amorphous In-Ga-Zn oxide (In:Ga:Zn = 1:4:1), Ga atom (bonded to 4 O; 3.17 Å from the defect) at an O vacancy (charge 0; the missing O was bonded to 1 Ga and 2 Zn; nearest metals Zn at 1.5 Å, Ga at 1.7 Å, Zn at 1.9 Å, Ga at 3.2 Å and In at 3.6 Å) by HSE06 on r2SCAN geometries (remark: such values missed their lab check; a learned potential made the glass; includes a lasting rearrangement of the glass) => gallium-71 quadrupolar coupling C_Q 14.7 MHz
amorphous Si₃N₄ slab bearing 4.3 NH₂ and 4.3 NH per square nanometer of surface, band of the bend of NH bonded to Hf and two Si (the higher in wavenumber of 2 such; one mode per cell) at the reacting site after the step N-H* + Hf(NMe2)4 → N-Hf(NMe2)3* + HNMe2, cell area 1.2 nm² by GGA-PBEsol (remark: not checked against measurements; one small patch, and a learned potential made the glass; the product may have lower forms; rough, from few k-points) => I_IR per cell (in-plane, x + y) 250 km/mol
amorphous gallium zinc oxide with an atomic Ga:Zn ratio of 1:5, O atom (neighbours Ga at 1.82 Å (which has 4 O), Zn at 1.93 Å (4 O), Zn at 1.96 Å (3 O); 2.5 Å from the defect) at an O vacancy (charge 0; the missing O was bonded to 1 Ga and 3 Zn; nearest metals Zn at 1.5 Å, Zn at 1.6 Å, Zn at 1.6 Å, Ga at 2.6 Å and Zn at 3.2 Å), broadened by 1 eV, energy scale aligned to the experimental peak of ZnO by r2SCAN with half a core hole (remark: such values missed their lab check; a learned potential made the glass) => rising-edge energy at 0.25 Mb in the O K-edge absorption spectrum 531.28 eV, E_centroid (O K-edge XAS, 528–548 eV) 538.92 eV, energy position of peak 1 of 2 in the O K-edge X-ray absorption near-edge structure 537.4 eV, energy position of oxygen K-edge XANES peak 2 of 2 541.8 eV
zinc-blende GaAs, point defect Au_{Ga}, charge +1, spin 3/2, about C3v symmetry, nucleus: As with 4 Ga at 2.45 to 2.46 Å, 6.21 Å from the atom with the most spin, mean of 3 alike by HSE (remark: the ground state is unsure; the isotropic part lacks core polarization; in a test radical the isotropic part was over 25% off the all-electron value) => ⁷⁵As hyperfine principal component A_1 (ordered by increasing magnitude) 6.36 MHz, arsenic-75 hyperfine tensor eigenvalue with the middle absolute value 6.68 MHz, largest-magnitude principal value of the ⁷⁵As hyperfine tensor 20.3 MHz
antiferrodistortive TiSrO₃, F_{O}–Mg_{Ti} complex, charge 0, spin 1/2, on the O site with 4 Sr and 2 Ti at a mean 2.49 Å, about C1 symmetry, nucleus: Sr with 11 O at 2.61 to 2.92 Å and 1 F at 2.97 Å, 2.72 Å from the atom with the most spin by HSE (remark: this charge is never the stable one; some of the distortion may be the host's own) => nuclear quadrupole coupling constant of ⁸⁷Sr -12.7 MHz, η 0.55, spin-up minus spin-down electron count in the atom's Voronoi cell -0.002 electrons, net s-electron spin within the atom's projector augmented-wave sphere -0.002 electrons, N_d↑ − N_d↓ in the atom's PAW sphere -0.001 electrons
reaction Ti(N(CH3)2)3(Cp)* → Ti(N(CH3)2)2(Cp)* + N(CH3)2* on Si-terminated C54-TiSi2(111) precovered with 17.6 Ti per nm², surface cell area 1.82 nm² by optB88-vdW//rev-vdW-DF2 (remark: the same calculation in rev-vdW-DF2 missed its lab check on clean surfaces' barriers; the program warned about an electronic state; an adsorbed state may be short-lived; the surface itself rearranges) => activation energy from the adsorbed reactant 0.57 eV
w-Al₀.₆₇Sc₀.₃₃N:(Si,C) with Si substituting 8.33% of cations and C substituting 8.33% of anions, unstressed, one Al₂₈Sc₁₆Si₄C₄N₄₄ SQS, +P to −P along the lowest unconstrained path located, 48 f.u. switched by GGA-PBEsol (remark: not checked against measurements) => switching barrier E_b 61.7 meV per formula unit
one H2O molecule on free-standing graphene with a four-atom hole (one C and its three neighbours), at the equilibrium physisorption geometry by rev-vdW-DF2 on r2SCAN+rVV10 geometries => M_tot (spin) 0.00 Bohr magnetons